Measurements on TaGe2 (phase not stated) find a band gap of 0 eV (metallic, no gap). Calculations on TaGe2 in Pnma with HSE06 yield a calculated bandgap energy of 0.00 eV.

With HSE06+D3, we obtain for Rb2Sn2O3 in R-3m, #166 a magnetic moment of 0.00 Bohr magnetons per atom.